| formula | space group | system | theory | remark | net spin magnetisation per cell [μ_B] | maximum local spin moment [μ_B] |
|---|---|---|---|---|---|---|
| monoclinic AlGaO3 | - | neutral V(Al) defect, supercell of 30 atoms | DFT (LDA) | - | 3.001 | 0.391 |
| VSeO4 | P21/c | Cl(O) defect (next to 1 Se and 1 V), 6.25% Cl substitution | DFT-PBE | - | 5 | 1.529 |
| Cd2MgSe3 | P3m1 | As(Se) defect (site 2 of 6), 1 out of 18 | DFT-PBEsol | doubtful: the moment doesn't fit the electron count, so bands are partly filled on this k-mesh | 0.555 | 0.098 |
| beta-GaS | P63/mmc | Hg(Ga) defect, 25% Hg substitution | rev-vdW-DF2 | doubtful | 0.203 | 0.096 |
| NaInSe2 | R-3m | P substituting for Se, 1 in 14 | RPBE | - | 1 | 0.247 |
| Mo3KS3 | P63/m | Nb(Mo) defect, 1 out of 12 | DFT-PBE | doubtful | 0.000 | 0.000 |
| Cd5BeS3Se3 | P3m1 | P substituting for S (site 1 of 3), 1 in 12 | RPBE | doubtful: the moment doesn't fit the electron count, so bands are partly filled on this k-mesh | 0.556 | 0.123 |
| AlF3 | Cmcm | Pb(Al) defect (site 1 of 2), 1 out of 6 | DFT-PBEsol | - | 1 | 0.319 |
| BN | - | Ge substituting for B in a sheet, 1 in 16 | DFT (LDA) | - | 1 | 0.182 |
| tetragonal perovskite TiPbO3 | - | Bi(Ti) defect, 12.5% Bi substitution | DFT (LDA) | - | 1 | 0.223 |
| Si2GeN4 | P1 | neutral V(N) defect (site 6 of 16), supercell of 28 atoms | DFT-PBE | doubtful | 0.498 | 0.107 |
| Cd4KP3 | R-3m | Ag(Cd) defect (3-fold site), -3% equibiaxial strain parallel to (0001), Ag doping level 25% | DFT-PBEsol | doubtful | 0.260 | 0.066 |